Computed values

Te4As3PI4 (space group #156) by DFT (LDA) (remark: doubtful) → me* 0.58 m_0
LaGe2TaO8 (space group I-4) by DFT (r2SCAN) → me* 1.36 m_0
Na2MnSnSe4 (space group I-4) by DFT-PBEsol → me* 0.56 m_0
Mg5Se3Te2 (space group Imm2) by TASK → me* 0.41 m_0
CsLiTeO4 (space group #216) by AM05 → me* 0.78 m_0
NaLiBe2P2 (space group #164) by DFT-PBEsol → me* 0.40 m_0
Mg2Zn5O7 (space group #160) by r2SCAN+rVV10 → me* 0.25 m_0
Na2LiRhH6 (space group #164) by TASK → me* 0.61 m_0
Ba2HFBr2 (space group P-4m2) by WC → me* 0.53 m_0
In3Al4P4As3 (space group #160) by DFT (r2SCAN) → me* 0.36 m_0
Rb2AuCuSe2 (space group C2/m) by r2SCAN+D3(BJ)-ATM+SOC → me* 0.39 m_0
POBr (space group #129) by rev-vdW-DF2 → me* 0.18 m_0
ScZn2SbO6 (space group #146) by DFT (r2SCAN) → me* 0.34 m_0
BaRaCaSeO6 (space group F-43m) by DFT-PBEsol → me* 0.47 m_0
Li3F2Cl (space group P-3m1) by WC → me* 0.75 m_0
Ti2Si3C5 (space group #156) by hybrid DFT (HSE06) → me* 0.68 m_0